Calculated properties

Zr3BN (space group No. 148); SevenNet-l3i5 (machine-learned potential); K_0 167 GPa
W2SO5 (space group No. 99); PBEsol; K_0 49 GPa
MgZnSe2 (space group R3m); PBEsol; K_0 55 GPa
ScTiP2 (space group No. 123); HSE06; K_0 125 GPa